DFT results

- Cs2ZnSiS4 (Imm2): r2SCAN+rVV10 net moment 0.00 μB per atom